Calculated properties

We ran r2SCAN + SOC + Boltzmann transport with a constant mean free path on BiAuCa [P6_3mc] (cell and coordinates from the r²SCAN meta-GGA) (remark: the same calculation in r2SCAN missed its lab check; without dispersion, so weakly bound layers or chains may lie too far apart; its Fermi surface is small, so slight doping could change this greatly; the mean Hall coefficient's sign depends on the scattering that is assumed; so anisotropic that a polycrystal's value can lie far from the mean) and found that its low-field ordinary Hall constant at 295 K for a field applied along the a direction (positive if hole-like) is -45.9 ×10⁻¹⁰ m³/C, its 295 K low-field ordinary Hall coefficient (B along c, electrons negative, holes positive) is -94.6 ×10⁻¹⁰ m³/C and its ordinary R_H at 295 K (low-field limit, directional average, negative if electron-like) is -62.1 ×10⁻¹⁰ m³/C. When La4As3 [I-43d] (cell and coordinates from the r²SCAN meta-GGA) is calculated with PBEsol + Boltzmann transport with a constant mean free path (remark: the same calculation in r2SCAN missed its lab check; without dispersion, so weakly bound layers or chains may lie too far apart; the mean Hall coefficient's sign depends on the scattering that is assumed), the initial slope dρ_H/dB of the ordinary Hall resistivity at 295 K (negative if electron-like) is -0.985 ×10⁻¹⁰ m³/C. We ran r2SCAN + SOC + Boltzmann transport with a constant mean free path on Ni7Y3B2 [P6_3/mmc] (cell and coordinates from the r²SCAN meta-GGA) (remark: the same calculation in r2SCAN missed its lab check) and found that its low-field ordinary Hall constant at 295 K for a field applied along the a direction (positive if hole-like) is -5.45 ×10⁻¹⁰ m³/C, its 295 K low-field ordinary Hall coefficient (B along c, electrons negative, holes positive) is -4.63 ×10⁻¹⁰ m³/C and its ordinary R_H at 295 K (low-field limit, directional average, negative if electron-like) is -5.18 ×10⁻¹⁰ m³/C. We ran HSE06 + Boltzmann transport with a constant mean free path on PdLaP [P6_3/mmc] (cell and coordinates from the r²SCAN meta-GGA) (remark: the same calculation in r2SCAN missed its lab check; the mean Hall coefficient's sign depends on the scattering that is assumed; so anisotropic that a polycrystal's value can lie far from the mean) and found that its low-field ordinary Hall constant at 295 K for a field applied along the a direction (positive if hole-like) is -16.7 ×10⁻¹⁰ m³/C, its 295 K low-field ordinary Hall coefficient (B along c, electrons negative, holes positive) is -6.71 ×10⁻¹⁰ m³/C and its ordinary R_H at 295 K (low-field limit, directional average, negative if electron-like) is -13.4 ×10⁻¹⁰ m³/C. We ran LAK + Boltzmann transport with a constant mean free path on Os2B3 [P6_3/mmc] (cell and coordinates from the r²SCAN meta-GGA) (remark: the same calculation in r2SCAN missed its lab check) and found that its low-field ordinary Hall constant at 295 K for a field applied along the a direction (positive if hole-like) is 5.71 ×10⁻¹⁰ m³/C, its 295 K low-field ordinary Hall coefficient (B along c, electrons negative, holes positive) is -1.95 ×10⁻¹⁰ m³/C and its ordinary R_H at 295 K (low-field limit, directional average, negative if electron-like) is 3.16 ×10⁻¹⁰ m³/C. When LaTiGe3 [P63/mmc] (r2SCAN structure) is calculated with PBEsol + Boltzmann transport with a constant mean free path (remark: the same calculation in r2SCAN missed its lab check; a component's sign depends on the scattering that is assumed), the low-field ordinary Hall constant at 295 K for a field applied along the a direction (positive if hole-like) is -5.97 ×10⁻¹⁰ m³/C, the 295 K low-field ordinary Hall coefficient (B along c, electrons negative, holes positive) is -5.28 ×10⁻¹⁰ m³/C and the ordinary R_H at 295 K (low-field limit, directional average, negative if electron-like) is -5.74 ×10⁻¹⁰ m³/C. We ran PBEsol + Boltzmann transport with a constant mean free path on CsCl-type ZnLa (cell and coordinates from the r²SCAN meta-GGA) (remark: the same calculation in r2SCAN missed its lab check; the lattice has imaginary phonons at 295 K in one or more functionals) and found that its initial slope dρ_H/dB of the ordinary Hall resistivity at 295 K (negative if electron-like) is -0.991 ×10⁻¹⁰ m³/C. When ZrReSi [P-62m] (r2SCAN structure) is calculated with HSE06 + Boltzmann transport with a constant mean free path (remark: the same calculation in r2SCAN missed its lab check; so anisotropic that a polycrystal's value can lie far from the mean), the low-field ordinary Hall constant at 295 K for a field applied along the a direction (positive if hole-like) is 13.4 ×10⁻¹⁰ m³/C, the 295 K low-field ordinary Hall coefficient (B along c, electrons negative, holes positive) is 28.6 ×10⁻¹⁰ m³/C and the ordinary R_H at 295 K (low-field limit, directional average, negative if electron-like) is 18.4 ×10⁻¹⁰ m³/C.